Simulation summary

1. Mg5ZnO6 (#12): DFT-PBE (remark: doubtful) hole effective mass m_h* harmonically averaged over directions 1.562 m_e
2. MgSiN2 (#187): DFT-PBEsol mass per unit volume 2.576 g/cm3, nearest-neighbor distance averaged over all atoms 1.856 Å, a 3.215 Å, c lattice constant 5.788 Å, mean Mg-site bond distance (CN = 3) 1.856 Å; vs measured: MgSiN2 (Pna21): density = 3.12 g/cm³ (X-ray density, X-ray powder diffraction)
3. Lu3Sb5O12 (I-43m): DFT-PBEsol mass per unit volume 7.359 g/cm3, nearest-neighbor distance averaged over all atoms 2.027 Å, a 10.62 Å, mean Lu-site bond distance (CN = 4) 2.195 Å
4. γ-TiAl, -1.2% biaxial strain in the (100) plane: DFT-PBEsol average volume per atom 16 Å^3/atom
5. LiNbO3 (#12): DFT-PBEsol shortest Li nearest-neighbour distance 2.035 Å, first-shell Li bond distance (max.) 2.072 Å
6. Na2Cu2MoO6 (#5): r2SCAN+rVV10 (remark: doubtful: it includes the strain energy of another functional's geometry) enthalpy of formation -1.6 eV atom⁻¹
7. Ru4GeSi3 (#146), -2.4% uniaxial strain along [0001]: HSE06@PBE (remark: doubtful: the step to a band edge, which was taken from another method's bands, may not hold here) calculated min. direct gap 0.395 eV
8. CaCu5-type YCo5: DFT-r2SCAN magnetization M 1.3 Bohr magnetons per atom; vs measured: saturation moment per atom = 1.38 μB (average per Co atom)